DFT results

[r2SCAN] PtCu4Ca2Ge3 (#115), neutral platinum-on-germanium antisite defect (4-fold site), calculated in a cell of 30 atoms: average nearest-neighbor outward relaxation at the defect site = 0.086 Å, maximum change in position of a host atom = 0.095 Å
[PET-OMat-S (machine-learned potential)] galena (PbS) (#225), niobium incorporated on the lead sublattice, 1 out of 16: substitution energy = 1.0 eV
[r2SCAN] Zn2CdMgSe4 (#8), arsenic incorporated on the selenium sublattice (next to 1 Cd, 1 Mg and 2 Zn), 1 out of 16: length of lattice vector a = 13.69 Å, length of lattice vector b = 4.125 Å, lattice constant c = 7.184 Å, mean distance between the dopant and its 4 nearest neighbours = 2.494 Å, atomic volume change ΔΩ/Ω_0 = -0.014 %
[PBEsol] Ag3K3As2 (#166): elastic constant C33 = 50.71 GPa, elastic constant C44 = 12.32 GPa, Poisson's ratio (Hill) = 0.305, longitudinal sound velocity v_l (polycrystalline) = 3.061 km s⁻¹, polycrystalline transverse sound velocity = 1.622 km s⁻¹, elastic-constant Debye temperature T_D = 180.2 K